Computed values

- Na<sub>2</sub>HF (P4/mmm, tetragonal), (110) face, film 9.4 angstroms in thickness: HSE06@PBE ionisation energy 5.21 eV